With DFT (r2SCAN), we obtain for NiTa3 (Pm-3n, #223) a highest zone-centre vibration of the computed cell of 273.6 cm⁻¹.

With DFT (r2SCAN), we obtain for NiRbCsO2 (Cmcm, #63) a highest zone-centre vibration of the computed cell of 844.6 cm⁻¹, a largest spin moment on one atom of 1.314 μB and an energy of mixing from Cs2NiO2 and Rb2NiO2 in the I4/mmm structure of 8.473 meV/atom.

Calculations on GaIn3N2Sb2 (Cm, #8) with DFT-PBEsol (remark: doubtful: differences from other cells or methods may come from unequal k-meshes, smearings or other settings) yield a highest zone-centre vibration of the computed cell of 512.1 cm⁻¹.

Calculations on Pt4Ru3Fe (I4/mmm, #139) with hybrid DFT (HSE06) (remark: not the ground state; doubtful) yield a highest zone-centre vibration of the computed cell of 232.0 cm⁻¹.

With MACE-MPA-0 (machine-learned potential), we obtain for manganese trifluoride (MnF3) (R-3c, #167) (on the lattice of CoF3) a highest zone-centre vibration of the computed cell of 379.6 cm⁻¹.

With hybrid DFT (HSE06), we obtain for Mg2Ge2P3As (C2, #5) a highest zone-centre vibration of the computed cell of 386.8 cm⁻¹.

With DFT (r2SCAN), we obtain for Ba3Mg2CdO6 (C2) a highest zone-centre vibration of the computed cell of 627.2 cm⁻¹ and an energy of mixing from BaMgO2 and BaCdO2 in the P3121 structure of -0.350 meV/atom.

Calculations on Fe4SiGe3 (Im-3m) with DFT (r2SCAN) yield a highest zone-centre vibration of the computed cell of 327.9 cm⁻¹ and an energy of mixing from FeSi and FeGe in the Pm-3m structure of 33.13 meV/atom.